First-principles data

Formula	Symmetry	System	observed	Theory	Remark	Result
1T-platinum(IV) selenide	-	+3% biaxial strain in the (0001) plane	-	PBE+D3(BJ)	-	density of states within about 0.2 eV of the Fermi level 0.251 states/eV per atom; energy relative to the unstrained cell 20.72 meV/atom; mean in-plane stress, positive in tension 5.518 GPa
cubic AlCNi₃	Pm-3m, no. 221	-0.75% biaxial strain in the (001) plane	-	GGA-PBE	-	density of states within about 0.2 eV of the Fermi level 0.421 states/eV per atom; energy relative to the unstrained cell 1.765 meV/atom; mean in-plane stress, positive in tension -3.274 GPa
trigonal Ga₂NSb	P3m1, no. 156	-	-	GGA-PBEsol	-	density of states within about 0.2 eV of the Fermi level 0.389 states/eV per atom; mean Fermi velocity 6.170 10⁵ m/s
ZrCo2	Fd-3m	+0.5% biaxial strain in the (001) plane	-	GGA-PBE	-	density of states within about 0.2 eV of the Fermi level 1.250 states/eV per atom
B1 carborundum	-	-	-	LDA	-	density of states within about 0.2 eV of the Fermi level 0.154 states/eV per atom; mean Fermi velocity 5.001 10⁵ m/s
monoclinic CoPtPd₂Si₄	Pm, no. 6	+1.5% uniaxial strain along [001], other dimensions held	-	GGA-PBE	-	density of states within about 0.2 eV of the Fermi level 0.279 states/eV per atom; energy relative to the unstrained cell 2.563 meV/atom; uniaxial stress, positive in tension 3.781 GPa
antiperovskite Fe₃GaC	-	-	-	GGA-PBEsol	-	density of states within about 0.2 eV of the Fermi level 0.871 states/eV per atom; spin polarisation near the Fermi level -57.75 %; largest spin moment on one atom 1.111 μB
trigonal HfVPtSe₆	P3m1, no. 156	-2% biaxial strain in the (11-20) plane	-	PBE+D3(BJ)	-	density of states within about 0.2 eV of the Fermi level 0.313 states/eV per atom; spin polarisation near the Fermi level 59.56 %; largest spin moment on one atom 1.344 μB; energy relative to the unstrained cell 5.110 meV/atom; mean in-plane stress, positive in tension -1.974 GPa
hexagonal AuNiSn₂	P-6m2, no. 187	-	-	GGA-PBE	-	density of states within about 0.2 eV of the Fermi level 0.420 states/eV per atom
monoclinic PdPt₃Te₄	Cm, no. 8	-1% biaxial strain in the (010) plane	-	PBE+D3(BJ)	-	density of states within about 0.2 eV of the Fermi level 0.509 states/eV per atom; energy relative to the unstrained cell 1.489 meV/atom; mean in-plane stress, positive in tension -1.155 GPa
orthorhombic Au₅PdSn₂	Pmm2, no. 25	-	-	r²SCAN	-	density of states within about 0.2 eV of the Fermi level 0.273 states/eV per atom
CdGeN2	R3m	-	-	PBE+D3(BJ)	-	density of states within about 0.2 eV of the Fermi level 0.122 states/eV per atom
monoclinic ordered InP₀.₂₅As₀.₂₅Sb₀.₅	Cm, no. 8	+3% biaxial strain in the (001) plane	-	PBE+D3(BJ)	doubtful	density of states within about 0.2 eV of the Fermi level 0.040 states/eV per atom
δ-tantalum(III) nitride	-	-	-	GGA-PBE	-	density of states within about 0.2 eV of the Fermi level 0.398 states/eV per atom
orthorhombic NiFe	Fmmm, no. 69	+2% uniaxial strain along [100]	unstrained Fe0.5Ni0.5 (alloy, Fm-3m): ordered moment 2.54 μB (single crystal, for Fe, 300 K, disordered, neutron scattering)	GGA-PBEsol	-	density of states within about 0.2 eV of the Fermi level 0.942 states/eV per atom; spin polarisation near the Fermi level -54.11 %; largest spin moment on one atom 2.590 μB; energy relative to the unstrained cell 3.120 meV/atom; uniaxial stress, positive in tension 4.141 GPa
Ba3Al2Si2	Immm	-	-	GGA-PBEsol	-	density of states within about 0.2 eV of the Fermi level 0.556 states/eV per atom
AlRhCo2	R-3m	-	-	GGA-PBEsol	-	density of states within about 0.2 eV of the Fermi level 1.307 states/eV per atom; mean Fermi velocity 2.266 10⁵ m/s; largest spin moment on one atom 1.023 μB
tetragonal PbCaVO₄	I4mm, no. 107	-	-	GGA-PBE	-	density of states within about 0.2 eV of the Fermi level 0.276 states/eV per atom; spin polarisation near the Fermi level 83.38 %; largest spin moment on one atom 0.788 μB
monoclinic W₂MoGeSi₅	Cm, no. 8	-	-	AM05	-	density of states within about 0.2 eV of the Fermi level 0.097 states/eV per atom
tetragonal ordered Ta₀.₅Nb₀.₅Ru₃	P4/mmm, no. 123	+3.6% shear strain between [001] and [110]	-	r²SCAN	-	density of states within about 0.2 eV of the Fermi level 1.096 states/eV per atom; energy relative to the unstrained cell 11.06 meV/atom; shear stress 6.590 GPa
trigonal ScTaP₂	P-3m1, no. 164	+1% biaxial strain in the (0001) plane	-	GGA-PBEsol	-	density of states within about 0.2 eV of the Fermi level 0.329 states/eV per atom; energy relative to the unstrained cell 2.235 meV/atom; mean in-plane stress, positive in tension 2.131 GPa
rock-salt nickel monocarbide	-	-	-	WC	-	density of states within about 0.2 eV of the Fermi level 0.672 states/eV per atom
orthorhombic IrAg₂NiAl₄	Pmm2, no. 25	-	-	r²SCAN	-	density of states within about 0.2 eV of the Fermi level 0.303 states/eV per atom
orthorhombic WRuIrCo	Pmmm, no. 47	-	-	revPBE	-	density of states within about 0.2 eV of the Fermi level 0.514 states/eV per atom; mean Fermi velocity 4.751 10⁵ m/s
MnFeNi2	I-4m2	+3.6% biaxial strain in the (001) plane, other dimensions held	-	r²SCAN	not the ground state; doubtful	density of states within about 0.2 eV of the Fermi level 0.462 states/eV per atom; spin polarisation near the Fermi level -36.17 %
monoclinic NaLaAg₂Zn₂	Cm, no. 8	+1.6% uniaxial strain along [010]	-	GGA-PBEsol	-	density of states within about 0.2 eV of the Fermi level 0.588 states/eV per atom; energy relative to the unstrained cell 0.987 meV/atom; uniaxial stress, positive in tension 1.100 GPa
trigonal IrCo₂	P-3m1, no. 164	-1.2% uniaxial strain along [0001]	-	LDA	not the ground state	density of states within about 0.2 eV of the Fermi level 1.410 states/eV per atom; mean Fermi velocity 3.160 10⁵ m/s; spin polarisation near the Fermi level -11.04 %; largest spin moment on one atom 1.311 μB; energy relative to the unstrained cell 2.757 meV/atom; uniaxial stress, positive in tension -6.267 GPa
trigonal TaWC₂	P3m1, no. 156	-1.2% uniaxial strain along [1-100]	-	GGA-PBE	-	density of states within about 0.2 eV of the Fermi level 0.613 states/eV per atom; mean Fermi velocity 3.489 10⁵ m/s; uniaxial stress, positive in tension -1.237 GPa
W2MoGe3Si3	Cm	-	-	GGA-PBEsol	-	density of states within about 0.2 eV of the Fermi level 0.150 states/eV per atom
HfSi3C2Ge2	P3m1	at 8 GPa	-	LDA	-	density of states within about 0.2 eV of the Fermi level 0.260 states/eV per atom
tetragonal TiNbN₂	I4₁/amd, no. 141	-	-	GGA-PBE	-	density of states within about 0.2 eV of the Fermi level 0.474 states/eV per atom; energy relative to the P-6m2 structure -81.46 meV/atom
CsCl-type CoFe	-	-	ordered moment 2.9 μB (for Fe)	RPBE	-	density of states within about 0.2 eV of the Fermi level 0.809 states/eV per atom; mean Fermi velocity 3.923 10⁵ m/s; spin polarisation near the Fermi level -64.61 %; largest spin moment on one atom 2.674 μB